Calculated properties

| Compound | Case | Theory | Remark | ΔBE(Co 2p3/2) vs. the substrate peak [eV] |
|---|---|---|---|---|
| bare Co(0001) slab | surface Co atom (bonded to 9 Co, and to Mo of the adsorbate; 0.1 Å below the adsorbate-free surface's top heavy atom) beside the adsorbed product of the step MoO2Cl* → MoO2* + Cl* (earlier: MoO2Cl2 dissociates at its bond to Cl), adsorbed at a surface density of 1.19 × 10¹⁴ per cm² | RPBE ΔSCF on r2SCAN+rVV10 geometries | its lab check passed, but had no case like this; the product may have lower forms; about the mean of a spin-split line | 0.11 |